Calculated properties

Formula & Symmetry & Case & Functional & Remark & Result \\
\hline
Ca$_{3}$Cu$_{4}$Zn$_{4}$ & I$\bar{4}$3m & - & DFT-r2SCAN & - & density 5.08 g/cm³; energy above competing phases 27 meV/atom; cohesive energy 2.72 eV/atom; states at Fermi level 0.37 per eV per atom \\
KGaGeSe$_{4}$ & I$\bar{4}$ & - & r²SCAN+rVV10 & - & volume 28.9 Å³/atom \\
CaBiMgO$_{2}$(AsO$_{4}$) & Pnma & - & PBE0 & - & computed least direct gap 5.46 eV; density 5.17 g/cm³ \\
Ca3NiP2 & Pnma & - & r²SCAN+rVV10 & - & bulk modulus 61 GPa \\
Ag2HgSnTe3S & Cm, No. 8 & - & DFT-HSE06 & - & computed band gap 0.52 eV \\
Ag$_{5}$Sb$_{4}$O$_{12}$ & R3m & (01$\bar{1}$5) surface & DFT-r2SCAN & - & surface energy 0.79 J/m2 \\
Al$_{3}$Si$_{2}$AsS$_{2}$ & P3m1 & - & DFT-HSE06 & - & volume 22.8 Å³/atom \\
Cu$_{4}$Se$_{3}$ & P6$_{3}$/m & (10$\bar{1}$1) surface & DFT-r2SCAN & perhaps lowered by a distortion & surface energy 0.32 J/m2 \\
CaCrO$_{4}$ & I4$_{1}$/amd & - & DFT-HSE06 & - & computed least direct gap 3.70 eV \\
Fe$_{2}$N & Pnnm & - & DFT-r2SCAN & - & computed band gap 0.00 eV \\
Nb$_{3}$S$_{4}$ & P6$_{3}$/m & - & DFT-r2SCAN & - & volume 19.5 Å³/atom \\
SrTaF7 & P21/m & - & DFT-r2SCAN & - & electronic permittivity by r2SCAN 2.39 \\
CdZnBe2S4 & Pc & - & r²SCAN+rVV10 & - & volume 17.8 Å³/atom \\
Nb$_{16}$Sn$_{5}$C$_{12}$ & P$\bar{6}$m2 & - & r²SCAN+rVV10 & - & formation energy -0.57 eV/atom \\
MnAl$_{30}$GeO$_{48}$ & P1 & - & DFT-r2SCAN & - & bulk modulus 252 GPa \\
RbSr$_{2}$GdSn$_{12}$O$_{16}$ & P3 & - & r²SCANh & - & computed least direct gap 2.65 eV; density 5.78 g/cm³; energy above competing phases 89 meV/atom \\
Cu$_{2}$HgSnTeS$_{3}$ & Cm & - & DFT-HSE06 & - & computed least direct gap 0.63 eV; computed band gap with spin-orbit coupling 0.60 eV; density 5.89 g/cm³; energy above competing phases 50 meV/atom \\
V$_{3}$Ga$_{2}$N$_{2}$ & P$\bar{6}$m2 & neutral Vac$_{\mathrm{Ga}}$, Ga-rich growth conditions & DFT-r2SCAN & - & formation energy 1.88 eV \\
ZnGa$_{17}$N$_{18}$ & Cm & - & DFT-r2SCAN & - & volume 11.4 Å³/atom \\
RuSbS & P2$_{1}$ & - & r²SCAN+rVV10 & - & shear modulus 93 GPa; Young's modulus 228 GPa \\
Cs$_{3}$BS$_{3}$ & P2$_{1}$/c & - & DFT-r2SCAN & - & net magnetic moment 0.00 μB/atom \\
CuFeO$_{3}$ & Pnma & - & r²SCAN+U & - & largest atomic moment 3.68 μB; magnetisation 0.00 T; lead of parallel spins over the best other order -233 meV per magnetic atom \\
ordered chalcopyrite ZnSnP$_{2}$ & - & - & a learned potential, on slabs that it relaxed and DFT didn't & - & mean surface energy of the equilibrium shape, from slabs that a learned potential relaxed and DFT didn't 1.02 J/m²; share of the equilibrium shape on its main form of face, from slabs that a learned potential relaxed and DFT didn't 27 %; flatness of the equilibrium shape, from slabs that a learned potential relaxed and DFT didn't 1; elongation of the equilibrium shape, from slabs that a learned potential relaxed and DFT didn't 1.02; sphericity of the equilibrium shape, from slabs that a learned potential relaxed and DFT didn't 0.97 \\
AgHF$_{2}$ & P4/mbm & Cd$_{\mathrm{Ag}}$ & a hydrogen-like model (on r²SCAN's band mass) & a hydrogen-like estimate & dopant donor level below the conduction-band bottom 0.04 eV; defect's deepest level, from the nearer band edge 0.04 eV \\